Simulation summary

According to DFT-PBEsol, TiWSi4 [F222] has a largest Ti–ligand distance in the first coordination shell of 3.180 Å.